{"compound": "YCu3Ga2", "space_group": "P63/mmc, #194", "method": "PET-OMAD-S (machine-learned potential)", "bulk modulus B0 [GPa]": 96}
{"compound": "U2RhC2", "space_group": "I4/mmm, #139", "method": "GGA-PBEsol", "density of states within about 0.2 eV of the Fermi energy [states/eV per atom]": 1.627, "spin polarization near the Fermi level [%]": 53.65, "largest single-site spin moment (m_max) [μB]": 0.613}
{"compound": "RhCoPd2As2", "space_group": "P-4m2, #115", "system": "Zn incorporated on the Pd sublattice, 1 in 8", "method": "WC", "density of states within about 0.4 eV of the Fermi energy [states/eV per atom]": 0.409}
{"compound": "V5Cr4Ni (110)", "space_group": "P4/mmm, #123", "system": "6.1 Å film", "method": "BLYP", "density of states within about 0.2 eV of the Fermi energy [states/eV per atom]": 1.354}
{"compound": "TaV2Mn3", "space_group": "P4/mmm", "system": "(101) surface, 8.3 Å film", "method": "HSE", "calculated bandgap [eV]": 0.00}
{"compound": "W2OsTe4", "space_group": "P-1", "method": "mBEEF", "hole eff. mass (directional harmonic avg.) [m₀]": 0.556}
{"compound": "YCu3Al2", "space_group": "Cmcm", "system": "neutral Y-on-Al antisite, 24-atom cell, from the pure elements", "method": "r²SCAN", "E_f [eV]": 2.41}
{"compound": "CrNbCN", "space_group": "P4/mmm, #123", "system": "neutral antisite Cr on the Nb sublattice, 32-atom cell", "method": "PBEsol+DMFT", "largest lasting magnetic moment of any d shell in the paramagnetic regime [μB]": 2.447, "instantaneous d-shell moment (maximum over sites) [μB]": 2.862}
{"compound": "MnAu5Zn2", "space_group": "Pbam, #55", "system": "neutral vacancy on the Au sublattice (site 1 of 3), 32-atom cell, from the pure elements", "method": "optPBE-vdW", "remark": "doubtful: it includes the strain energy of another functional's geometry", "E_f [eV]": 0.31}
{"compound": "Ta3Mo", "space_group": "I4/mmm", "method": "HSE", "remark": "doubtful: it includes the strain energy of another functional's geometry", "formation energy [eV per atom]": -0.08}
{"compound": "PtPdNi2Si2", "space_group": "P4mm, #99", "system": "Cu incorporated on the Ni sublattice, 1 in 8", "method": "r²SCAN", "density of states within about 0.4 eV of the Fermi energy [states/eV per atom]": 0.260}
{"compound": "Ta2AlO6 (100)", "space_group": "P42/mnm, #136", "system": "9.3 Å film", "method": "DFT-LDA", "ionisation energy [eV]": 5.19}